DFT results

1. unsupported ultrathin film of alpha-phase Al2O3 (corundum, R-3c) consisting of 14 cation layers parallel to (01-12), pristine surface, indexed using lattice parameters 4.8, 4.8 and 13.0 Å: r2SCAN+rVV10 (remark: not checked against measurements) surface stress component parallel to the 4.75 Å lattice vector (positive = tensile) -0.06 N/m, tension-positive surface stress at right angles to the cell's 4.75 Å side 1.55 N/m, absolute value of the shear surface stress τxy with x parallel to the 4.75 Å lattice vector 0.01 N/m